Na$_2$Ba$_6$Ni (Fm$\bar{3}$m) / r²SCAN / shear modulus G: 5 GPa / modulus of elasticity: 12 GPa
YWO4 (Cmmm) / r²SCAN / shear modulus G: 80 GPa / modulus of elasticity: 212 GPa
La$_2$Pd$_5$Ge$_2$ (P4/mmm) / r²SCAN / shear modulus G: 36 GPa / modulus of elasticity: 97 GPa
KLiMgTe$_2$ (I$\bar{4}$m2) / r²SCAN / shear modulus G: 8 GPa / modulus of elasticity: 20 GPa
Sr$_4$Ni (Cmce) / r2SCAN+rVV10 / shear modulus G: 9 GPa / modulus of elasticity: 23 GPa
Y5BiTe5 (C2/m) / r2SCAN+rVV10 / shear modulus G: 33 GPa / modulus of elasticity: 81 GPa
Hg$_2$SeS (R3m) / r2SCAN+rVV10 / shear modulus G: 12 GPa / modulus of elasticity: 35 GPa
Ta$_3$WC$_2$ (P$\bar{3}$m1) / r²SCAN / shear modulus G: 156 GPa / modulus of elasticity: 395 GPa
TmNiB$_4$ (Pbam) / r²SCAN / shear modulus G: 158 GPa / modulus of elasticity: 380 GPa
Ca$_5$Au$_3$ (I4/mcm) / r²SCAN / shear modulus G: 16 GPa / modulus of elasticity: 42 GPa
Y$_3$Zn$_2$Al (P$\bar{3}$m1) / r2SCAN+rVV10 / shear modulus G: 43 GPa / modulus of elasticity: 107 GPa
Mg$_{15}$Hf$_{48}$ZnN$_{16}$ (Fmm2) / r²SCAN / shear modulus G: 79 GPa / modulus of elasticity: 196 GPa
Sc$_2$Co$_3$Ge$_5$ (Cmc2$_1$) / PBEsol / shear modulus G: 64 GPa / modulus of elasticity: 168 GPa
SiPN3 (P21) / r²SCAN / shear modulus G: 117 GPa / modulus of elasticity: 277 GPa
Mg$_5$NbRh$_6$ (Cmmm) / r²SCAN / shear modulus G: 72 GPa / modulus of elasticity: 185 GPa
Cs$_2$PbBr$_6$ (Fm$\bar{3}$m) / r2SCAN+rVV10 / shear modulus G: 8 GPa / modulus of elasticity: 21 GPa
LaPtGa$_2$ (Cmcm) / r²SCAN / shear modulus G: 31 GPa / modulus of elasticity: 85 GPa
Y3Pd2 (R-3) / r2SCAN+rVV10 / shear modulus G: 10 GPa / modulus of elasticity: 27 GPa
scheelite-type BaWO4 (I41/a) / r²SCAN / shear modulus G: 26 GPa / modulus of elasticity: 69 GPa
Sc$_5$Ge$_3$ (P6$_3$/mcm) / PBEsol / shear modulus G: 72 GPa / modulus of elasticity: 172 GPa
Zr$_{10}$Al$_6$O (P$\bar{3}$1m) / r²SCAN / shear modulus G: 50 GPa / modulus of elasticity: 131 GPa
V$_3$Mn$_2$Ru (P4/mmm), no spin / r²SCAN / shear modulus G: 123 GPa / modulus of elasticity: 321 GPa
LuRhSn (P-62m) / r²SCAN / shear modulus G: 50 GPa / modulus of elasticity: 131 GPa
Fe$_{11}$Rh$_5$ (P4/mmm) / r²SCAN / shear modulus G: 100 GPa / modulus of elasticity: 258 GPa
Hf$_2$BiN (P6$_3$/mmc) / r²SCAN / shear modulus G: 56 GPa / modulus of elasticity: 149 GPa
TcNi2 (Immm) / r²SCAN / shear modulus G: 116 GPa / modulus of elasticity: 305 GPa
CaScBi (I4/mmm) / r2SCAN+rVV10 / shear modulus G: 32 GPa / modulus of elasticity: 78 GPa
Zr26IrP27 (Fm-3m) / r²SCAN / shear modulus G: 77 GPa / modulus of elasticity: 196 GPa
HfVGa (Imma) / r2SCAN+rVV10 / shear modulus G: 81 GPa / modulus of elasticity: 200 GPa
ZrNiIr (P6$_3$/mmc) / r²SCAN / shear modulus G: 71 GPa / modulus of elasticity: 192 GPa
Hf$_7$Au$_{10}$ (Cmce) / r²SCAN / shear modulus G: 72 GPa / modulus of elasticity: 188 GPa
LiCuIn$_4$ (I4/mcm) / r²SCAN / shear modulus G: 10 GPa / modulus of elasticity: 28 GPa